First-principles data

| Compound | System | Theory | Remark | Highest occupied level relative to that of the polar Pca2_1 film, aligned at the anions [eV] | ΔE_CBM vs polar Pca21 film (anion alignment) [eV] |
|---|---|---|---|---|---|
| tetragonal (P42/nmc) Hf0.5Zr0.5O2 with uncompensated vacancies on 1.56% of the O sites | clamped to the polar phase's (111) plane at +2% biaxial strain, in its own lowest orientation, one quasi-random Hf16Zr16O63 cell | HSE06 on r2SCAN+rVV10 geometries | not checked against measurements; the tetragonal cell is distorted, and is tetragonal only on average | 0.38 | 0.13 |
| Ce-doped tetragonal ZrO2 (P42/nmc) with 12.5% of the cation sites substituted | in-plane lattice fixed to the polar phase's (111) plane at +2% biaxial strain, most stable orientation of this phase, one Zr28Ce4O64 special quasirandom structure | HSE06 on r2SCAN+rVV10 geometries | not checked against measurements; the tetragonal cell is distorted, and is tetragonal only on average | -0.06 | 0.06 |
| antipolar Pbca-ZrO2 with 6.25% of the host cations replaced by neodymium and 1.56% of the oxygen sites left vacant to compensate | in-plane lattice fixed to the polar phase's (111) plane at -2% biaxial strain, most stable orientation of this phase, one Zr30Nd2O63 special quasirandom structure | HSE06 on r2SCAN+rVV10 geometries | not checked against measurements; 4f levels left out | -0.07 | -0.41 |
| antipolar orthorhombic Pbca HfO2 with 3.12% uncompensated O vacancies on the O sites | in-plane lattice fixed to that of the (111)-oriented polar phase under 0% biaxial strain, own lowest-energy orientation, Hf32O62 supercell | HSE06 on r2SCAN+rVV10 geometries | not checked against measurements | -0.02 | 0.07 |
| Ca-doped tetragonal (P42/nmc) ZrO2 with Ca on 6.25% of cation sites and compensating vacancies on 3.12% of O sites | in-plane lattice fixed to the polar phase's (001) plane at 0% biaxial strain, most stable orientation of this phase, one Zr30Ca2O62 special quasirandom structure | HSE06 on r2SCAN+rVV10 geometries | not checked against measurements; the polar phase is strongly distorted; the tetragonal cell is distorted, and is tetragonal only on average | -0.08 | 0.10 |
| (La, Ta) co-doped monoclinic Hf0.5Zr0.5O2 (P21/c) with 6.25% La and 6.25% Ta on the cation sites | in-plane lattice fixed to the polar phase's (001) plane at +2% biaxial strain, most stable orientation of this phase, one Hf14Zr14La2Ta2O64 special quasirandom structure | HSE06 on r2SCAN+rVV10 geometries | not checked against measurements | 0.04 | -0.08 |
| tetragonal (P42/nmc) HfO2 co-doped with 6.25 at.% Al and 6.25 at.% Nb (cation basis) | in-plane lattice fixed to the polar phase's (001) plane at 0% biaxial strain, most stable orientation of this phase, one Hf28Al2Nb2O64 special quasirandom structure | HSE06 on r2SCAN+rVV10 geometries | not checked against measurements; the tetragonal cell is distorted, and is tetragonal only on average | -0.17 | -0.11 |
| monoclinic (P21/c) ZrO2 with Sc on 12.5% of the cation sites and compensating vacancies on 3.12% of the O sites | clamped to the polar phase's (001) plane at 0% biaxial strain, in its own lowest orientation, one quasi-random Zr28Sc4O62 cell | HSE06 on r2SCAN+rVV10 geometries | not checked against measurements | -0.08 | -0.22 |
| antipolar orthorhombic (Pbca) Hf0.5Zr0.5O2 with Ca on 6.25% of the cation sites and compensating vacancies on 3.12% of the O sites | clamped to the polar phase's (111) plane at 0% biaxial strain, in its own lowest orientation, one quasi-random Hf15Zr15Ca2O62 cell | HSE06 on r2SCAN+rVV10 geometries | not checked against measurements | -0.12 | 0.08 |
| antipolar orthorhombic (Pbca) Hf0.5Zr0.5O2 with Y on 12.5% of the cation sites and compensating vacancies on 3.12% of the O sites | clamped to the polar phase's (001) plane at +2% biaxial strain, in its own lowest orientation, one quasi-random Hf14Zr14Y4O62 cell | HSE06 on r2SCAN+rVV10 geometries | not checked against measurements | -0.06 | 0.05 |
| polar Pca2₁ phase of Hf0.5Zr0.5O2 with 3.12 cat.% Sr and compensating vacancies on 1.56% of O sites | in-plane lattice fixed to the polar phase's (111) plane at +1% biaxial strain, most stable orientation of this phase, one Zr16Hf15SrO63 special quasirandom structure | HSE06 on r2SCAN+rVV10 geometries | not checked against measurements | 0.00 | 0.00 |
| Ga-doped tetragonal (P42/nmc) Hf0.5Zr0.5O2 with Ga on 12.5% of cation sites and compensating vacancies on 3.12% of O sites | in-plane lattice fixed to the polar phase's (111) plane at 0% biaxial strain, most stable orientation of this phase, one Hf14Zr14Ga4O62 special quasirandom structure | HSE06 on r2SCAN+rVV10 geometries | not checked against measurements; the tetragonal cell is distorted, and is tetragonal only on average | -0.02 | -0.06 |
| polar orthorhombic (Pca21) ZrO2 with N on 3.12% of the anion sites and compensating vacancies on 1.56% of the O sites | clamped to the polar phase's (111) plane at +2% biaxial strain, in its own lowest orientation, Zr32O61N2 cell | HSE06 on r2SCAN+rVV10 geometries | not checked against measurements | 0.00 | 0.00 |
| monoclinic HfO2, space group P21/c, doped with indium (6.25% of cation sites) and containing 1.56% compensating oxygen vacancies | in-plane lattice fixed to the polar phase's (111) plane at +2% biaxial strain, most stable orientation of this phase, one Hf30In2O63 special quasirandom structure | HSE06 on r2SCAN+rVV10 geometries | not checked against measurements | -0.15 | -0.42 |
| monoclinic (P21/c) HfO2 with Sr on 6.25% of the cation sites and compensating vacancies on 3.12% of the O sites | clamped to the polar phase's (111) plane at +2% biaxial strain, in its own lowest orientation, one quasi-random Hf30Sr2O62 cell | HSE06 on r2SCAN+rVV10 geometries | not checked against measurements; the polar phase is strongly distorted | -0.01 | -0.50 |
| Ti-doped antipolar orthorhombic Pbca HfO2 with 6.25% of the cation sites occupied by Ti | in-plane lattice fixed to the polar phase's (001) plane at +1% biaxial strain, most stable orientation of this phase, one Hf30Ti2O64 special quasirandom structure | HSE06 on r2SCAN+rVV10 geometries | not checked against measurements | -0.11 | -0.11 |
| monoclinic HfO2, space group P21/c, doped with gadolinium (6.25% of cation sites) and containing 1.56% compensating oxygen vacancies | in-plane lattice fixed to the polar phase's (111) plane at -1% biaxial strain, most stable orientation of this phase, one Hf30Gd2O63 special quasirandom structure | HSE06 on r2SCAN+rVV10 geometries | not checked against measurements; the monoclinic phase is strongly distorted; 4f levels left out | -0.01 | 0.70 |
| Hf0.5Zr0.5O2:(Y,Ta) in the polar Pca2₁ phase, on 6.25% and 6.25% of cation sites respectively | in-plane lattice fixed to the polar phase's (001) plane at 0% biaxial strain, most stable orientation of this phase, one Hf14Zr14Y2Ta2O64 special quasirandom structure | HSE06 on r2SCAN+rVV10 geometries | not checked against measurements | 0.00 | 0.00 |
| monoclinic HfO2, space group P21/c, doped with calcium (6.25% of cation sites) and containing 3.12% compensating oxygen vacancies | in-plane lattice fixed to the polar phase's (111) plane at +2% biaxial strain, most stable orientation of this phase, one Hf30Ca2O62 special quasirandom structure | HSE06 on r2SCAN+rVV10 geometries | not checked against measurements | -0.11 | -0.22 |
| monoclinic HfO2, space group P21/c, doped with scandium (12.5% of cation sites) and containing 3.12% compensating oxygen vacancies | in-plane lattice fixed to the polar phase's (001) plane at 0% biaxial strain, most stable orientation of this phase, one Hf28Sc4O62 special quasirandom structure | HSE06 on r2SCAN+rVV10 geometries | not checked against measurements | -0.04 | -0.32 |
| ZrO2:(Al,Ta) in the polar Pca2₁ phase, on 6.25% and 6.25% of cation sites respectively | in-plane lattice fixed to the polar phase's (001) plane at 0% biaxial strain, most stable orientation of this phase, one Zr28Al2Ta2O64 special quasirandom structure | HSE06 on r2SCAN+rVV10 geometries | not checked against measurements | 0.00 | 0.00 |
| polar orthorhombic (Pca21) HfO2 with Y on 6.25% of the cation sites and Ta on 6.25% of the cation sites | clamped to the polar phase's (001) plane at -2% biaxial strain, in its own lowest orientation, one quasi-random Hf28Y2Ta2O64 cell | HSE06 on r2SCAN+rVV10 geometries | not checked against measurements | -0.05 | -0.07 |